crystal & system & theory & Si-O Wiberg bond order (bond to the leaving group) & IAO partial charge of the central Si [e] & net atomic charge of the leaving O from IAO population analysis [e] & Wiberg index of the Si–F bond just formed \\
\hline
first intermediate in the aqueous cleavage of the Si-O bond of Si(CH2SiH3)(OH)2-OSiH3 (a cluster model of a low-k film or a silane's monolayer) by HF2⁻ & 3 further explicit waters, etchant at 1 mol/L, associative path; at this point: adduct & ωB97M-V/SMD//B3LYP-D4 & 0.68 & 1.82 & -1.02 & 0.48 \\